Within DFT (PBE), CdTe (cadmium telluride) (Fm3̄m) (on the lattice of YbTe) is found to have a density of states within about 0.2 eV of the Fermi energy of 0.484 states/eV per atom and an average Fermi velocity of 4.743 10⁵ m/s.